[HSE06 hybrid DFT] Ag2PdSn [P-6m2, #187]: theoretical band gap E_g = 0.00 eV